Computed values

Crystal & Case & Theory & Remark & Al 2p peak position (binding energy, amorphous InGaZnO$_4$ VBM at zero, calibrated to one experimental peak) [eV] \\
\hline
atomistic model 2 of the all-amorphous SiO$_2$-on-InGaZnO$_4$ stack & added Al atom (bonded to 4 O at 1.74 to 1.84 Å; 6.5 Å into the amorphous InGaZnO4 from the other interface) at Al on Ga's site with added H (charge +1; 6.3 Å into the amorphous InGaZnO4 from the interface) in a stack & r²SCAN ΔSCF on HSE06 geometries & atoms' shifts narrowly missed their lab check; one small model of the interface; includes a wider rearrangement of the stack & 72.10 \\